compound, case, theory, remark, result
near-interface O vacancy in Al₂O₃/Al₀.₂₅Ga₀.₇₅N(0001), "1.1 Å into amorphous Al₂O₃ from interface 2 (N face, (0001̄), of Al₀.₂₅Ga₀.₇₅N)", HISS, one site in one model; a metastable level in HSE06; a nearby site is lower; a lower state of another sort isn't counted; the defect moves or rebonds away from this site; a lower structure may be missing; the same calculation in HSE06 missed its lab check, "ε(+2/+1) − E_VBM, Al₀.₂₅Ga₀.₇₅N 2.30 eV"
N vacancy near the interface of Si₃N₄ deposited on the polar faces of Al₀.₂₅Ga₀.₇₅N, "interface 2 between Al₀.₂₅Ga₀.₇₅N (N face, (0001̄)) and amorphous Si₃N₄, 5.3 Å into the Si₃N₄, 3 Si nearest neighbours", HISS, one site in one model; a metastable level in HSE06; a lower state of another sort isn't counted; the same calculation in HSE06 missed its lab check, "ε(0/-1) − E_VBM, Al₀.₂₅Ga₀.₇₅N 3.39 eV"